First-principles data

RPBE//r²SCAN+rVV10 predicts that the reaction H* + H* → H2(g) (recombinative desorption) at a threefold atom at the trench's edge and the dimer atom that it bears (In-H and As-H) on β2(2×4) reconstruction of otherwise bare InAs(001) (2.96 nm² cell) (remark: r2SCAN+rVV10 missed its lab check on barriers) has an activation energy of 1.38 eV and a reverse barrier from the adsorbed products of 1.63 eV.
r²SCAN+rVV10 gives the etch step Br2(g) → Br (on 1 Hf and 1 O) + Br (on 2 Hf), with the surface's Hf-O formed, and Hf-O parted (Br2 breaking its Br-Br bond) on bare m-HfO2(001) surface (1.06 nm² cell) (remark: not checked against measurements; a higher saddle may lie on the way; the saddle covers only a later part of the step; the surface is metastable, as it has a lower form) an activation barrier relative to the adsorbed state of 0.53 eV and a transition state energy with respect to the separated reactants of -1.12 eV.
rev-vdW-DF2//r²SCAN+rVV10 gives the reaction O-H* + O-Al(acac)2* → (O)2Al(acac)* + Hacac (later ligand exchange; following O-H* + Al(acac)3 → O-Al(acac)2* + Hacac; the grafted Al is bonded to one O of the surface) on OH-functionalized amorphous SiO2 (4.1 groups/nm²) (1.45 nm² cell) (remark: r2SCAN+rVV10 missed its lab check on barriers; may be largely strain; one patch of a glass that a learned potential made) an activation energy of 1.28 eV, a reverse barrier from the adsorbed products of 0.27 eV and an effective barrier with desorption included (largest climb from any state to a later one along the reaction path) of 1.68 eV.
HSE06-D3(BJ)//r²SCAN+rVV10 predicts that the etch step (*Si)(*SiH)2SiH + NF2(g) → (*Si)(*SiH)2Si• + NHF2(g) (NF2• taking H) on slab of Si(110) whose top-layer atoms are each capped with one H (1.25 nm² cell) (remark: this method missed its lab check on barriers; semilocal DFT tends to lower or remove radicals' barriers) has an activation barrier relative to the adsorbed reactants of 0.49 eV, a TS energy relative to isolated reactants of 0.40 eV, a reverse barrier from the adsorbed products of 0.49 eV and an effective barrier (largest energy rise from an earlier to a later state along the pathway, including desorption) of 0.49 eV.
RPBE//r²SCAN+rVV10 predicts that the reaction Ge-H* + WF6 → Ge-F* + WHF5 (ligand's swap with surface hydrogen) on H-passivated Ge(100)-(2×1), each dimer atom bonded to one H (1.28 nm² cell) (remark: not checked against measurements; a higher saddle may lie on the way) has an activation barrier relative to the adsorbed state of 1.26 eV, an ETS relative to separated reactants of 1.46 eV, a reverse barrier from the adsorbed products of 0.12 eV and an overall reaction barrier, maximum energy rise from any state to a subsequent state, including product desorption of 1.46 eV.
rev-vdW-DF2//r²SCAN+rVV10 gives the ligand transfer O* + SOBr2 → O-SOBr* + Br*, which hands Br to a top In atom (originally bonded to 5 O) on adsorbate-free In2O3(111) (bixbyite) (1.78 nm² cell) (remark: not checked against measurements; the barrier may be largely the molecule's release from another site) an activation barrier relative to the adsorbed state of 0.48 eV, a transition state energy with respect to the separated reactants of -0.42 eV and a reverse activation energy of 0.82 eV.
rev-vdW-DF2//r²SCAN+rVV10 gives the reaction N2H4(g) + CH3* → N2H3* + CH4(g) (exchange with a surface group; the molecule's H atom bonds to the surface group's C atom, and the rest of the molecule stays on the surface) at a surface Ga atom on otherwise clean GaN(10-10) (a neighbouring N bears H, 1.32 nm² cell) (remark: not checked against measurements) an activation barrier relative to the adsorbed state of 1.97 eV, an ETS relative to separated reactants of -0.04 eV and a reverse barrier from the adsorbed products of 0.88 eV.
r²SCAN+rVV10 predicts that the reaction Zn-O + H2O → Zn-OH + H-O of one molecule with one Zn-O bond in ZnSnO3 (amorphous) (at one 1.98 Å bond picked for a low product, with the attacked Zn bonded to 5 O, and the leaving O to 2 Zn and 2 Sn at angles of 94°, 102° and 108° to the bond) (remark: barely checked against measurements; a learned potential made the glass; other bonds change too; probably about 0.2 eV too low, to judge by coupled cluster on molecules; the search is unsure in glasses with a metal; includes the molecule's move from another atom, where it may react more easily; the attacked bond doesn't fully break) has a reaction barrier measured from the molecule's most stable state beside the bond of 1.59 eV.
HSE06-D3(BJ)//r²SCAN+rVV10 with a ωB97M-V cluster correction predicts that the reaction N-H* + VCl4 → N-VCl3* + HCl (first ligand exchange) on (0001) surface of β-Si3N4 covered by 6.0 NH2 and 6.0 NH per nm² (1.50 nm² cell) (remark: r2SCAN+rVV10 missed its lab check on barriers; a lower path may exist) has an activation barrier relative to the adsorbed state of 1.11 eV, an ETS relative to separated reactants of -0.02 eV and an overall reaction barrier, maximum energy rise from any state to a subsequent state, including product desorption of 1.11 eV.
r²SCAN+rVV10 predicts that the reaction H2O(g) + C2H5* → OH* + C2H6(g) (exchange with a surface group; the molecule's H atom bonds to the surface group's C atom, and the rest of the molecule stays on the surface) at a surface In atom on InN(0001) with H background coverage around the reaction site (H on three top atoms in four, a neighbouring In bears H, 1.30 nm² cell) (remark: not checked against measurements) has an activation barrier relative to the adsorbed state of 0.86 eV, an ETS relative to separated reactants of -0.30 eV and a reverse barrier from the adsorbed products of 0.93 eV.
RPBE//r²SCAN+rVV10 predicts that the reaction AsH2C(CH3)3(g) → AsHC(CH3)3* + H* (dissociative adsorption; AsHC(CH3)3 goes to the In atom and H to the P atom) at two top atoms that face each other across a trough (bare In and bare P) on clean InP(110) (1.47 nm² cell) (remark: r2SCAN+rVV10 missed its lab check on barriers) has an energy barrier relative to the adsorbed reactants of 0.42 eV, a TS energy relative to isolated reactants of 0.30 eV and a reverse activation energy of 0.31 eV.
RPBE//r²SCAN+rVV10 predicts that the ligand transfer F* + HCOOH → HCOO* + HF, which hands HCOO to a top In atom (originally bonded to 6 F) on InF3 (01-12) surface (1.17 nm² cell) (remark: r2SCAN+rVV10 missed its lab check on barriers; a lower path may exist; the barrier may be largely the molecule's release from another site) has an activation barrier relative to the adsorbed state of 1.24 eV, a transition state energy with respect to the separated reactants of 0.66 eV and a reverse barrier from the adsorbed products of 0.27 eV.